Simulation summary

1. Cd₄GeSe₆ (Cc, no. 9): DFT (r2SCAN) magnetic moment 0.0 μB/atom